DFT results

r2SCAN meta-GGA predicts that an As vacancy–S complex in the interface region of Al2O3 on the As-terminated (001) surface of In0.5Ga0.5As (1.1 Å into the In0.5Ga0.5As from its upper (001) interface with Al2O3, arsenic-terminated (interface 1)) (remark: one site in one model; not checked against measurements) has a passivation reaction energy (negative if exothermic) exchanging atoms with orthorhombic S8 (Fermi level at mid-gap of In0.5Ga0.5As) of -2.49 eV and a passivation reaction energy (negative if exothermic) from H2S, releasing H2 (Fermi level at mid-gap of In0.5Ga0.5As) of -2.21 eV.